{"formula": "reaction N2H4* → NH2NH* + H* on Ru(0001) precovered with 0.6 cymene per nm²", "case": "1.59 nm² cell, cymene: p-cymene", "xc": "r²SCAN+rVV10//rev-vdW-DF2", "remark": "not checked against measurements", "reaction energy (each species adsorbed separately) [eV]": -0.85}
{"formula": "CH2CCH2* → CH2CCH* + H* on Mo(321)", "xc": "optB88-vdW//rev-vdW-DF2", "remark": "not checked against measurements", "reaction energy (each species adsorbed separately) [eV]": -0.81}